First-principles data

| Crystal | Space group | System | Method | Remark | Net moment [μB per atom] |
|---|---|---|---|---|---|
| orthorhombic CrZn2Te3 | Imm2 | - | PBE | - | 0.67 |
| γ′-TiCo3 | - | - | rSCAN | doubtful | 0.69 |
| rhombohedral Bi2FeAlO6 | R3 | biaxial ε∥ = +3%, (0001) plane | mBJ | not the ground state | 0.50 |
| tetragonal Mn6AuGaC2 | P4/mmm | biaxial ε∥ = -0.5%, (100) plane | optB88-vdW | - | 1.41 |